Calculated properties

At the optB86b-vdW on r2SCAN geometries level, dissolved Ag in W2C (P-31m) (rich limits set by the pure elements or spontaneous vacancies, ignoring other compounds) (remark: the same calculation in r2SCAN missed its lab check) shows an activation energy for W-vacancy-mediated diffusion at equilibrium under W-rich conditions, referenced to the most stable site of 4.47 eV and a Q (V_W mechanism, equilibrium, C-rich, from the most stable site) of 4.39 eV.
According to RPBE on r2SCAN geometries, Ti impurity in tetragonal WSi₂ (I4/mmm) (element-rich limits at μ_i = μ_i(pure element) or where a vacancy formation energy reaches zero, other compounds neglected) (remark: the same calculation in r2SCAN missed its lab check; may not be converged with the cell's size; this route is in doubt) has an activation energy for W-vacancy-mediated diffusion at equilibrium under W-rich conditions, referenced to the most stable site of 9.18 eV and a Q (V_W mechanism, equilibrium, Si-rich, from the most stable site) of 8.27 eV.
At the RPBE on r2SCAN geometries level, Mg impurity in hexagonal WC (P-6m2) (element-rich limits at μ_i = μ_i(pure element) or where a vacancy formation energy reaches zero, other compounds neglected) (remark: the same calculation in r2SCAN missed its lab check; may not be converged with the cell's size; this route is in doubt) shows an activation energy for W-vacancy-mediated diffusion at equilibrium under W-rich conditions, referenced to the most stable site of 8.78 eV and a Q (V_W mechanism, equilibrium, C-rich, from the most stable site) of 8.37 eV.